compound & space group & functional & second-order elastic constant C33 [GPa] & second-order elastic constant C44 [GPa] & ν_VRH & longitudinal wave velocity of the polycrystalline aggregate [km/s] & transverse elastic wave velocity in the polycrystal [km/s] & Debye temperature from elastic constants [K] \\
\hline
tetragonal RuRh4Al5 & P4/mmm & DFT-PBEsol & 376.4 & 120.1 & 0.264 & 6.753 & 3.825 & 536.9 \\